{"formula": "HfO2:(Sr,Mo) in the polar Pca2₁ phase, on 6.25% and 6.25% of cation sites respectively", "case": "no applied stress, random alloy modelled by one Hf28Sr2Mo2O64 SQS, single-domain, axis convention: 1 the longest axis, 3 parallel to P on the fluorite-referenced branch", "xc": "r2SCAN+rVV10", "remark": "not checked against measurements", "piezoelectric constant e33 [C/m²]": -1.82, "piezoelectric constant e31 [C/m²]": -2.51, "piezoelectric constant e32 [C/m²]": -1.80, "piezoelectric constant e15 [C/m²]": -0.30, "piezoelectric constant e24 [C/m²]": 0.72}